formula; case; method; remark; highest temperature of the ALD window (scanned from 50 to 400 °C) [°C]
thermal ALD of Ni on Ni(111) from NiCp(NO), then NH3; doses: 10 Pa for 2 s then 100 Pa for 10 s, with 5 s purges; a mean-field microkinetic model on r²SCAN+rVV10//rev-vdW-DF2 (worse than guessing on published processes); "this model missed its lab check; the model has no sink for the precursor's carbon, so any that stays limits growth; no sign that the precursor is stable; saturation is unsure, as dense layers rebuild the surface"; 400
thermal ALD of Cu on Cu(111) from [Cu(iPr-amd)]2, then B2H6; doses: 10 Pa for 2 s then 100 Pa for 10 s, with 5 s purges, iPr-amd: N,N'-diisopropylacetamidinate; a mean-field microkinetic model on optB88-vdW//rev-vdW-DF2 (worse than guessing on published processes); "this model missed its lab check; the precursor already loosens a ligand as it lands; the model has no sink for the precursor's carbon, so any that stays limits growth; no sign that the precursor is stable"; 50